First-principles data

IrOSr6 (space group P-31m) was studied in hybrid DFT (HSE06), where its lowest optical phonon at the zone centre (negative if imaginary) equals 37.62 cm⁻¹.
Within PET-OMat-S (machine-learned potential), Co5Pd4 (space group I4/mmm) is found to have a lowest optical phonon at the zone centre (negative if imaginary) of 98.02 cm⁻¹.
Ag2CuIn2 (space group I4/mmm) was studied in hybrid DFT (HSE06), where its lowest optical phonon at the zone centre (negative if imaginary) equals 36.28 cm⁻¹.
HfSn5N8 (space group R-3m) was studied in PET-OMat-S (machine-learned potential), where its lowest optical phonon at the zone centre (negative if imaginary) equals 81.91 cm⁻¹.